crystal	symmetry	system	method	remark	formation energy [eV atom⁻¹]
Zr2TiPtSe8	P2/m	-	r2SCAN+D3(BJ)	-	-1.16
BaBiAsO$_{6}$	P312, no. 149	-	SevenNet-0 (machine-learned potential)	-	-1.58
ZrAgGa	P63/mmc	-	DFT-HSE06	-	-0.33
Ge$_{3}$SeTe$_{2}$	P3m1, no. 156	-	vdW-DF3-opt2	-	-0.16
FeRhNi$_{4}$	Amm2, no. 38	-	DFT-r2SCAN	doubtful: it includes the strain energy of another functional's geometry	-0.06
La$_{2}$Nb$_{2}$O$_{7}$	C2/m, no. 12	-	DFT-r2SCAN	-	-3.16
Ti$_{2}$Co$_{4}$GaAl	P4/mmm, no. 123	-	SCAN	doubtful: it includes the strain energy of another functional's geometry	-0.55
ScPt$_{3}$Ge	P4mm, no. 99	-	OFR2	-	-0.83
Mg$_{2}$Sc$_{2}$O$_{5}$	P6$_{3}$/mmc, no. 194	-	vdW-DF2	doubtful: it includes the strain energy of another functional's geometry	-3.55
Sc$_{4}$CSeS$_{2}$	Imma, no. 74	Imma ordering, 46% unlike pairs	BEEF-vdW	doubtful: it includes the strain energy of another functional's geometry	-1.55
PdGe$_{4}$	P3$_{1}$21, no. 152	-	optB88-vdW	doubtful: it includes the strain energy of another functional's geometry	0.01
TlHBr$_{2}$	I4/mcm, no. 140	-	PET-OMat-S (machine-learned potential)	-	-0.69
CaScAu$_{2}$Ge$_{2}$	P$\bar{3}$m1, no. 164	-	DFT (LDA)	doubtful: it includes the strain energy of another functional's geometry	-0.74
Si$_{4}$GeSSe$_{9}$	Cm, no. 8	-	rev-vdW-DF2	-	-0.31
SrMg2P2	I4/mmm	-	MACE-MPA-0 (machine-learned potential)	-	-0.83
NbMnRhAl	F$\bar{4}$3m, no. 216	-	MACE-MPA-0 (machine-learned potential)	-	-0.48